Crystal & Space group & Method & ΔH_mix relative to CdTe (F-43m) and ZnTe (F-43m) [meV/atom] \\
\hline
Cd3 Te4 Zn1 & P-43m & PBE+D3 & 5.704 \\